We ran HISS on a Na atom occupying a Hf lattice site (Na_{Hf}) in monoclinic HfO2 (total spin moment of 1 μB in the -2 charge state and 0 μB in the -3 charge state) (remark: one charge is never the lowest (negative U); such values missed their lab check) and found that its Franck–Condon relaxation energy in charge state -2 after a vertical transition from charge state -3 is 1.53 eV, its dimensionless Huang–Rhys coupling constant S for the defect relaxing in charge state -2 from its charge -3 geometry is 45, its effective phonon energy at charge -2, -2/-3 configuration coordinate is 30 meV, its Franck–Condon relaxation energy in charge state -3 after a vertical transition from charge state -2 is 1.76 eV, its dimensionless Huang–Rhys coupling constant S for the defect relaxing in charge state -3 from its charge -2 geometry is 50 and its effective phonon energy at charge -3, -2/-3 configuration coordinate is 31 meV.